First-principles data

1. SiCl4/Si(111):H, with each top-layer Si bonded to a single H, adsorbed as the whole molecule, 0.87 per square nanometre: RPA+rSE@PBEsol//r2SCAN+rVV10 (remark: not checked against measurements) ΔE_ads (negative means binding) -0.27 eV